compound  symmetry  system  method  remark  result
CsF6HgSc  P312  -  SCAN  doubtful: it includes the strain energy of another functional's geometry  ΔE_f -3.08 eV/atom
C4HfSi2Zr  P3m1  -  MS2  -  calculated E_g (direct) 0.985 eV
Al2CuIr  Cmme  at p = 1.5 GPa  r2SCAN meta-GGA  -  electronic DOS in a window of about ±0.2 eV centered on the Fermi energy 0.074 states/eV per atom
HfZrTiSiO8  I-4  -  AM05  doubtful: it includes the strain energy of another functional's geometry  ΔE_f -3.15 eV/atom
CrO6RuTl  P312  -  HSE06 hybrid DFT  doubtful  magnetization M 0.11 Bohr magnetons per atom
MnNaO5P  P-1  +4.5% shear deformation between [001] and [010]  r2SCAN meta-GGA  -  largest on-site spin moment 2.606 Bohr magnetons; energy relative to the unstrained structure 2.232 meV atom⁻¹; shearing stress (τ) 1.563 GPa
AlGaIn2S4  P1  -  SCAN0  -  calculated electronic band gap 1.83 eV
CdCo3O4  R-3m  -  HISS  -  magnetization M 0.00 Bohr magnetons per atom
Au5Sn  R32  ε_biax = -4.5% in the (11-20) plane  DFT (PBEsol)  -  electronic DOS in a window of about ±0.2 eV centered on the Fermi energy 0.294 states/eV per atom; direction-averaged in-plane stress σ_ip (positive for tension) -3.647 GPa
magnesium germanium arsenide  I-42d  (100)-plane biaxial strain: +2.4%, cell clamped out of plane  DFT-LDA  -  calculated electronic band gap 0.36 eV
LuS4Sc5Se4  P-1  -  DFT (PBEsol)  -  atomic volume 20.8 Å³ per atom
CGe7Si2  R3m  -  DFT (PBEsol)  -  electronic DOS in a window of about ±0.2 eV centered on the Fermi energy 0.096 states/eV per atom
Al3PtTa2  R-3m  -  HSE06 hybrid DFT  -  ΔE_f -0.72 eV/atom
lithium pertechnetate  Cmcm  -  BLYP  -  electron band mass 2.26 m0
copper gallium diselenide  P4_2/m  -  DFT (PBEsol)  -  electron band mass 0.55 m0
AsCs2PZn2  P-6m2  -  TASK  -  threshold energy for strong absorption (10 per micrometer) 2.373 eV; reflectivity R(λ = 589 nm) 24.30 %; 589 nm refractive index 2.924; absorption index k at 589 nm 0.229; 193 nm refractive index 1.632; absorption index k at 193 nm 1.510